We ran a learned potential on amorphous As13Sb10Se77 (remark: the network and its density may be an artifact of the potential) and found that its mean coordination number ⟨r⟩ is 2.250.
When a-Se₆₁Sb₁₇As₁₁S₁₁ is calculated with r²SCAN+rVV10, the mean coordination is 2.290 and the formation energy per atom is -0.059 eV/atom.
We ran r²SCAN+rVV10 on amorphous Ga24Sb12Se64 and found that its mean coordination is 2.930.
We ran r²SCAN+rVV10 on amorphous Sb28Se72 and found that its mean coordination is 2.330 and its formation energy per atom is -0.102 eV/atom.
When amorphous Sb18As9S73 is calculated with a learned potential (remark: the network and its density may be an artifact of the potential), the mean coordination number ⟨r⟩ is 2.292.
We ran r²SCAN+rVV10 on a-Se₇₆In₁₄Sb₁₀ and found that its mean coordination is 2.600.
We ran r²SCAN+rVV10 on a-Se₆₈Sb₁₇S₁₅ and found that its mean coordination is 2.180 and its formation energy per atom is -0.020 eV/atom.
When a-S₅₃.₉Se₁₆.₁Sb₁₃As₁₁Si₆ is calculated with a learned potential (remark: the network and its density may be an artifact of the potential), the mean coordination number ⟨r⟩ is 2.378.